Computed values

We ran WC on CuIn2PSe2 in I-4m2, #119 (at p = 4 GPa) (remark: without LO-TO splitting) and found that its highest phonon wavenumber at q = 0 (without LO–TO splitting) is 334 cm-1.
When AlBN2 in P-4m2 (-1% biaxial strain in the (001) plane) is calculated with PBEsol, the lowest zone-center optical phonon frequency (negative if imaginary) is 225.0 cm-1, the orientation-averaged phonon thermal conductivity at room temperature is 143.0 W/mK, the κph(300 K) perpendicular to the c axis is 166.8 W/mK, the c-axis κ_lat at room temperature is 95.29 W/mK and the mean phonon thermal conductivity κph at room temperature, excluding phonon-isotope scattering is 146.6 W/mK.